With r²SCAN, we obtain for cubic Fe1 Ge1 W1 [F-43m] a bulk modulus of 235 GPa.